{"formula": "LaY", "sg": "R3m", "case": "(11-20) surface, 7.4 Å film", "xc": "PET-OMAD-S (machine-learned potential)", "surface energy σ [J m-2]": 0.77}
{"formula": "brucite MgH2O2", "case": "two-dimensional (2D) nanosheet, 3L", "xc": "PBE+D3(BJ)", "height difference Δz between the highest and lowest atoms [Å]": 13.24, "average spacing between neighboring layers [Å]": 4.608}
{"formula": "ZrRuP", "sg": "Pnma", "case": "(001) surface, 7.3 Å film", "xc": "SevenNet-0 (machine-learned potential)", "surface energy σ [J m-2]": 1.62}
{"formula": "tetragonal ordered FeS0.5Se0.5", "sg": "P4mm, no. 99", "xc": "LDA", "electronic DOS in a window of about ±0.2 eV centered on the Fermi energy [states/eV per atom]": 0.629, "mean Fermi speed [10⁵ m/s]": 2.737}